When the isolated neutral Ar–Mn diatomic system (unrestricted formalism, lowest electronic state obtained) is calculated with scalar-relativistic r2SCAN, the net number of unpaired spins at a separation of 1.8 Å is 5, the net number of unpaired spins at a separation of 2 Å is 5, the net number of unpaired spins at a separation of 2.2 Å is 5, the net number of unpaired spins at a separation of 2.4 Å is 5, the net number of unpaired spins at a separation of 2.6 Å is 5 and the net number of unpaired spins at a separation of 2.8 Å is 5. When gaseous Hf(OMe)4(C2H4) is calculated with PBE0-D3(BJ), the central-atom-to-ligand Hf-O distance is 1.913 Å, the shortest Hf-C distance, centre to ligand is 3.585 Å, the longest hafnium-carbon distance from centre to ligand is 3.591 Å, the intrinsic atomic orbital (IAO) charge of the central Hf atom is 1.57 e and the QTAIM atomic charge q(Hf) at the central atom is 2.69 e. We ran r²SCAN on interstitial O in alpha-Al2O3 (R-3c) (in its lowest form at each charge) (remark: the supercell may bias an open shell's anisotropy; not checked against measurements) and found that its min eig(P<sub>ij</sub>), elastic dipole tensor, q = +1, E<sub>F</sub> − E<sub>VBM</sub> = 0 (positive for expansion) is 8.9 eV, its middle eigenvalue of the elastic dipole tensor, charge state +1, E<sub>F</sub> at the valence band maximum (positive for lattice expansion) is 12.0 eV and its maximum principal elastic dipole, charge +1, E<sub>F</sub> − E<sub>VBM</sub> = 0 (positive for expansion) is 26.9 eV. When a Ga atom (bonded to 3 C, and to O of the surface) of intact adsorbed GaMe3 on am-HfO<sub>2</sub> with a surface OH concentration of 6.7 per nm² (0.84 nm⁻² coverage) is calculated with HSE06 ΔSCF on r2SCAN+rVV10 geometries (remark: its lab check passed, but had no case like this; one small patch, and a learned potential made the glass; its calibration, in a metal, may not carry over), the E<sub>B</sub>(Ga 2p3/2) (adsorbate-free surface E<sub>vac</sub> = 0, calibrated to one experimental line) is 1120.49 eV. When an O vacancy in amorphous In-Ga-Zn oxide (In:Ga:Zn = 1:4:1) (Fermi level at the conduction band minimum, against ½O2) is calculated with HSE06 (remark: a learned potential made the glass; not checked against measurements), the SD over samples of the formation energy at the ground-state site, q = +2 is 0.35 eV and the SD over samples of the formation energy at the ground-state site, q = 0 is 0.27 eV. We ran r²SCAN on Ti substituting for Si at the (011) twin boundary in MnP-type NiSi (substituting for Si 0.9 Å from the boundary plane, one solute atom per 0.66 nm²) (remark: not checked against measurements) and found that its segregation energy from substitutional solution in the NiSi bulk (negative when the solute is bound) is 0.05 eV. We ran B2GP-PLYP-D3(BJ)//ωB97X-D3(BJ) on the electron-induced heterolytic cleavage C<sub>2</sub>H<sub>5</sub>Br → CH<sub>2</sub>BrCH<sub>2</sub>⁺ + H⁻ with isomerization of the cation in the gas phase (parent molecule: bromoethane) (remark: not checked against measurements) and found that its thermochemical reaction threshold ΔE(0 K) is 11.24 eV. When pyridine adsorbed on bare Ge(100), with buckled dimers (p(2×2)) (coverage 0.78 per nm², intact) is calculated with r2SCAN+rVV10, the length of the shortest adsorbate-to-surface N-Ge bond is 2.04 Å and the largest adsorption-induced change in C-N bond length is 0.011 Å. When the etch step (*Ge)(*Si)SiF2 + HF(g) → (*Si)SiF3 + *GeH (HF breaking the Si-Ge back bond; once the site has reacted with 1 F2; Ge in place of one of the site's Si neighbours) on F-terminated Si(100)-(2×1), one F per dimer atom (1.18 nm² surface cell) is calculated with rev-vdW-DF2//r2SCAN+rVV10 (remark: not checked against measurements), the ΔE<sub>ads</sub> before reaction (negative if bound) is -0.28 eV and the ΔE<sub>rxn</sub> (separated reactants → product) is -0.98 eV. When CeO<sub>2</sub> (No. 225) (cubic fluorite phase, [111] tensile loading, zero lateral and shear stresses) is calculated with RPBE (remark: not checked against measurements), the nominal tensile strain at the stress maximum is 12.5 %. When an ordered monolayer of the silanetriol C11H26O3Si (O-H* + R-Si(OH)3 → O-Si(OH)2R* + H2O, R = undecyl) on α-quartz SiO<sub>2</sub>(0001) slab with a geminal hydroxyl coverage of 9.7 OH/nm² (3.25 molecules/nm², 2 per cell) is calculated with rev-vdW-DF2 (remark: this kind of calculation missed its lab check; the silanes aren't cross-linked; includes a rearrangement of the surface), the z<sub>max</sub>(molecules) − z<sub>max</sub>(uncoated surface), excluding H atoms is 10.5 Å. We ran optB88-vdW//rev-vdW-DF2 on the dissociation of adsorbed HCHO into adsorbed CH<sub>2</sub> and O on Mo(321) (remark: not checked against measurements) and found that its Δ<sub>r</sub>E for separately adsorbed species is -1.30 eV. When AlCp adsorbed on Al-terminated Al3Ti(110) is calculated with detailed balance with unit sticking on RPBE//rev-vdW-DF2 (remark: the same calculation in rev-vdW-DF2 missed its lab check on binding energies), the log10 of the desorption rate constant in s⁻¹ at 200 °C is 3.1, the log10 of the desorption rate constant in s⁻¹ at 300 °C is 5.3 and the log10 of the desorption rate constant in s⁻¹ at 400 °C is 6.8. When an isolated pair of neutral Be and Hg atoms (lowest electronic state found) is calculated with scalar-relativistic r2SCAN, the energy difference ΔE between the second-lowest and lowest electronic configurations found at a separation of 2.2 Å is 0.93 eV. When atomic F on Ir(211) is calculated with rev-vdW-DF2, the d(F_ads–Ir_surf), shortest is 2.14 Å. When the gas-phase reaction Ir(Me-amd)(C2H4)2 + H2 → IrH(C2H4)2 + HMe-amd (Me-amd: N,N'-dimethylacetamidinato) is calculated with ωB97M(2)//PBE0-D3(BJ) (remark: not checked against measurements), the heat of reaction at 298 K (ΔH, negative if exothermic) is 130.0 kJ mol⁻¹.